First-principles data

Task: estimate the DFT-PBEsol result for a carbon-on-hafnium substitution (C_Hf) in monoclinic HfO2 (P21/c, No. 14) (charge -4, C relaxed off the site, like an interstitial beside a vacancy).
Answer: on-site force constant of C (softest direction) 11.7 eV/Å², on-site force constant of C (intermediate direction) 22.5 eV/Å² and on-site force constant of C (stiffest direction) 33.1 eV/Å²

Task: estimate the DFT-HSE06 result for interstitial C in alpha-Al2O3 (R-3c) (charge +4).
Answer: on-site force constant of C (softest direction) 25.5 eV/Å², on-site force constant of C (intermediate direction) 77.1 eV/Å² and on-site force constant of C (stiffest direction) 77.1 eV/Å²

Q: What does DFT-PBEsol give for a carbon-on-germanium substitution (C_Ge) in zinc blende GeSi (F-43m, No. 216) (ordered model, neutral)?
A: The on-site force constant of C (in any direction) is 12.5 eV/Å².